Crystal & Symmetry & Method & Volume [Å³/atom] \\
\hline
Y2O2Se & P-3m1 & PBE & 17.5 \\